According to r²SCAN, WRuIr6 (P4/mmm, tetragonal) has a DOS at the Fermi level (SOC included) of 0.85 per eV per atom and a cohesive energy including spin-orbit coupling of 6.66 eV/atom.
According to r²SCAN+rVV10, CaCl2·H2O (Pnma) has an absolute value of the nuclear quadrupole coupling constant of oxygen of 8.14 MHz and a highest NQR transition frequency for O of 2.22 MHz.
At the r²SCAN level, Ca2Ni3PdGe4 (P-4m2, tetragonal) shows a width of the hyperbolic region of 0.00 eV and an average interband contribution to Im(ε) in the 800–2500 nm range of 42.
At the r²SCAN+SOC level, BaAg2Hg2O4 (P4/nbm) shows a VB spin splitting of 0.00 meV, a spin-splitting coefficient αVB of 0.00 eV Å, a spin-orbit-induced spin splitting in the conduction band of 0.00 meV and a conduction band spin splitting parameter αc of 0.00 eV Å.